Calculated properties

Within r2SCAN on HSE06 geometries, the scandium-nitrogen pair (Sc_Hf–N_O) in HfO₄Zr (Pc, #7) (polar orthorhombic phase, Hf and Zr in alternate (001) planes, charge +3, spin 1/2, on the O site with 2 Hf and 1 Zr at a mean 2.11 Å, about C1 symmetry, nucleus: Sc with 6 O at 1.96 to 2.25 Å and 1 N at 2.29 Å, part of the defect, 2.29 Å from the atom with the most spin) (remark: transition-metal guests' couplings missed their lab check) is found to have an isotropic ⁴⁵Sc hyperfine coupling constant A_iso of -16.0 MHz and an anisotropic hyperfine constant b of ⁴⁵Sc (A∥ = a + 2b) of 3.26 MHz.